First-principles data

formula & space group & method & remark & result \\
\hline
Mn$_{2}$Y$_{2}$C$_{3}$ & C2/m & r2SCAN meta-GGA & - & C11 222 GPa; C12 72.8 GPa; C13 72.2 GPa; C22 229 GPa; C23 102 GPa; C33 285 GPa \\
USc$_{3}$Tl$_{4}$Se$_{8}$ & R-3m & r2SCAN+rVV10 & - & enthalpy of formation -1.38 eV atom⁻¹ \\
VLiKCl$_{6}$ & C2 & r2SCAN+U+rVV10 & - & site-projected magnetic moment of V 0.98 μ_B \\
W$_{2}$Ti & Fmmm & r2SCAN meta-GGA & - & electronic density of states N(E$_{F}$) with SO coupling 0.85 per eV per atom; cohesion energy calculated with SO coupling 6.61 eV atom⁻¹ \\
Cu$_{8}$Sc & I4/mmm & r2SCAN meta-GGA & - & interband part of Im ε(ω) at a photon energy of 0.5 eV 135; interband part of Im ε(ω) at a photon energy of 0.75 eV 63; interband part of Im ε(ω) at a photon energy of 1 eV 33; interband part of Im ε(ω) at a photon energy of 1.25 eV 23; interband part of Im ε(ω) at a photon energy of 1.5 eV 18; interband part of Im ε(ω) at a photon energy of 2 eV 10 \\
Hf3Co2Ga4 & P-6 & r2SCAN meta-GGA & metallic, and in good metals electrons carry most of the heat & B/G 1.93; longitudinal acoustic velocity 4.79 km/s; transverse acoustic velocity 2.65 km/s; average sound speed v$_{avg}$ 2.96 km/s; θ$_{D}$ 352 K; theoretical minimum κ$_{L}$ 0.90 W/(m K) \\
Ru$_{2}$La$_{5}$Ge & I4/mcm & r2SCAN meta-GGA & - & Ge 4s PDOS per atom integrated over occupied states 1.4; DOS-weighted average of E − E$_{F}$ over occupied Ge 4s states -7.91 eV; Ge 4p PDOS per atom integrated over occupied states 3.0; DOS-weighted average of E − E$_{F}$ over occupied Ge 4p states -1.70 eV \\
YPt6Ge & P4/mmm & r2SCAN meta-GGA & - & CIELAB lightness L* 79; CIELAB a* (+ red, − green) 1; CIE b* -2; CIELAB chroma 2 \\